compound  symmetry  method  result
NdCoGe₃  I4mm  r2SCAN  shortest Co–Ge bond length 2.27 Å; shortest Nd–Ge bond length 3.10 Å
Fe2NiIr  Pmmm  r2SCAN  shortest Fe–Ni bond length 2.55 Å; shortest Fe–Ir bond length 2.58 Å